Simulation summary

According to a calculation of effective masses (r²SCAN on HSE06's structure, without spin-orbit coupling), Mg6SbPN2 in P4/mmm has a direction-averaged hole mass of 0.42 m_0, a m*_DOS,e of 0.65 m_0, a lightest principal electron mass of 0.28 m_0, a heaviest principal electron mass of 0.32 m_0, an energy separation to the next conduction band at the CBM of 1.26 eV and a hole density-of-states effective mass of 0.98 m_0.

According to r2SCAN meta-GGA, Ti2SiAsTe2 in P-4m2, no. 115 has an unscreened plasma frequency ω_p from the r²SCAN functional of 3.33 eV, an electrical resistivity of a square nanowire 8 nm wide at 300 K (r2SCAN) of 26.0 μΩ·cm, a r2SCAN electron-phonon resistivity at 77 K in the Ziman approximation of 2.15 μΩ·cm, a phonon-limited temperature coefficient of resistivity α (r2SCAN, 300 K) of 0.39 % per K, a τ_Drude (300 K, r2SCAN) of 23.1 fs and a ratio of the resistivity along the least conductive direction to that along the most conductive of 28.21.

According to r2SCAN meta-GGA, SmO(OH) in P21 has an E_form of -2.80 eV atom⁻¹.

According to r2SCAN meta-GGA, LaIO4 in Pc, no. 7 has a high-frequency relative permittivity of 4.27.

At the r²SCAN, of the electrons alone, at long wavelengths level, Bi2SnSe4 in C2/m, no. 12 shows an optical anisotropy Δn of 0.597 and an optical index n of 4.405.

At the r2SCAN meta-GGA level, Sr2TiGeN4 in P4mm shows a crystallographic density D_x of 5.12 g cm⁻³, a decomposition energy ΔE_d (compound minus competing phases) of 154 meV/atom and a cohesive energy of 4.93 eV atom⁻¹.

At the r2SCAN meta-GGA level, MgAuAl in Pnma, no. 62 shows an E_form of -0.52 eV atom⁻¹.

At the r²SCAN+rVV10 level, BaSn2 in P-3m1, no. 164 shows an E_form of -0.73 eV atom⁻¹.